First-principles data

- bixbyite In2O3, In-site Cd, In site with O coordination number 6 and average bond distance 2.19 Å, supercell moment 2 μB for charge +1, 1 μB for charge 0: HISS (remark: the same atoms are lower as another defect; the host itself traps this carrier about as well; this method missed its lab check) transition level above valence band (+1/0) 1.09 eV, transition level below conduction band (+1/0) 2.45 eV
- Fe-for-Te substitution in a freestanding 2H-phase MoTe2 monolayer: DFT-HSE06 (remark: such values missed their lab check) transition level above valence band (+1/0) 0.41 eV, transition level below conduction band (+1/0) 1.15 eV, transition level relative to the vacuum level (+1/0) -4.80 eV, transition level above valence band (0/-1) 1.04 eV, transition level below conduction band (0/-1) 0.53 eV, transition level relative to the vacuum level (0/-1) -4.18 eV
- an extra Ru atom in amorphous WO3, mean over cells' lowest sites: DFT-r2SCAN (remark: not checked against measurements; a learned potential made the glass) transition level above valence band (+4/+3) 1.29 eV, transition level above valence band (+3/+2) 1.95 eV
- monoclinic ZrO2 (P2_1/c), Zr-site Mg, μ_tot(q = +2) = 2 μB, μ_tot(q = +1) = 1 μB: DFT-HSE06 (remark: the same atoms are lower as another defect; the host itself traps this carrier about as well) transition level above valence band (+2/+1) 0.27 eV, transition level below conduction band (+2/+1) 5.02 eV